| Crystal | Case | Functional | Remark | Result |
|---|---|---|---|---|
| amorphous ternary oxide containing indium and zinc in a mole ratio of 1 to 1 | Zn atom (bonded to 4 O at 1.85 to 2.05 Å), defect-free, quenched sample 6 | HSE06 on r2SCAN geometries | such values missed their lab check; a learned potential made the glass | C_Q (e²qQ/h) of ⁶⁷Zn -27.7 MHz |
| amorphous In-Ga-Zn-O (In:Ga:Zn = 4:1:1) | Zn atom (bonded to 4 O at 1.97 to 2.10 Å), defect-free, quenched sample 6 | r²SCAN | such values missed their lab check; a learned potential made the glass | C_Q (e²qQ/h) of ⁶⁷Zn 20.1 MHz; ηQ 0.56 |
| amorphous Ga-Zn oxide (Ga:Zn = 2:1) | Zn atom (neighbours O at 1.93, 1.93, 2.05 and 2.25 Å; nearest metal Ga at 3.03 Å; 3.75 Å from the defect) at interstitial H (charge +1; as a hydroxyl; nearest metals Ga at 2.5 Å, Ga at 2.6 Å, Ga at 2.7 Å, Zn at 2.9 Å and Ga at 2.9 Å) | LAK on r2SCAN geometries | such values missed their lab check; a learned potential made the glass; includes a lasting rearrangement of the glass; the sign means little, as η is near 1 | C_Q (e²qQ/h) of ⁶⁷Zn 29.6 MHz; ηQ 1 |
| amorphous In-Ga-Zn-O (In:Ga:Zn = 2:1:2) | Zn atom (bonded to 4 O; 2.41 Å from the defect) at an O vacancy holding one H (charge +1; as H on metal; the missing O was bonded to 1 In, 1 Ga and 1 Zn; nearest metals Ga at 1.7 Å, In at 2.3 Å, Zn at 2.4 Å, In at 3.3 Å and Zn at 3.3 Å) | r²SCAN | such values missed their lab check; a learned potential made the glass | C_Q (e²qQ/h) of ⁶⁷Zn 23.4 MHz; ηQ 0.86 |
| amorphous In-Ga-Zn-O (In:Ga:Zn = 2:1:3) | Zn atom (bonded to 4 O at 1.93 to 2.01 Å), defect-free, quenched sample 3 | r²SCAN | such values missed their lab check; a learned potential made the glass | C_Q (e²qQ/h) of ⁶⁷Zn 24.7 MHz; ηQ 0.35 |
| amorphous In-Ga-Zn oxide (In:Ga:Zn = 1:1:2) | Zn atom (bonded to 4 O; to 3 O without the defect; 3.61 Å from the defect) at an O vacancy with one H 3.7 Å away (charge -1; as H on metal; the missing O was bonded to 2 Ga and 1 Zn; the metals nearest to the vacant site are Zn at 1.4 Å, In at 1.9 Å, Zn at 2.3 Å, Ga at 3.0 Å and Zn at 3.3 Å) | HSE06 on r2SCAN geometries | such values missed their lab check; a learned potential made the glass; metals trap two of the electrons, and in HSE06 such forms are almost never as stable as charge +1 | C_Q (e²qQ/h) of ⁶⁷Zn 28.8 MHz |
| amorphous ternary oxide containing gallium and zinc in a mole ratio of 1 to 1 | Zn atom (with a share of the trapped electrons; neighbours O at 1.92, 2.22 and 2.30 Å; nearest metal Zn at 2.39 Å; 1.66 Å from the defect) at an O vacancy holding one H (charge -1; as H on metal; the missing O was bonded to 1 Ga and 3 Zn; nearest metals Zn at 1.7 Å, Ga at 1.7 Å, Zn at 1.8 Å, Zn at 2.1 Å and Zn at 3.7 Å) | r²SCAN | such values missed their lab check; a learned potential made the glass; it may ionize in a larger cell; metals trap two of the electrons | C_Q (e²qQ/h) of ⁶⁷Zn -33.8 MHz; ηQ 0.28 |
| amorphous In-Ga-Zn-O (In:Ga:Zn = 5:1:3) | Zn atom (bonded to 4 O; 2.88 Å from the defect) at an O vacancy holding one H (charge -1; as H on metal; the missing O was bonded to 3 In and 1 Zn; nearest metals In at 1.6 Å, In at 2.0 Å, Zn at 2.1 Å, In at 2.7 Å and In at 3.4 Å) | LAK on r2SCAN geometries | such values missed their lab check; a learned potential made the glass; it may ionize in a larger cell; metals trap two of the electrons, and in HSE06 such forms are almost never as stable as charge +1; the sign means little, as η is near 1 | C_Q (e²qQ/h) of ⁶⁷Zn 16.2 MHz |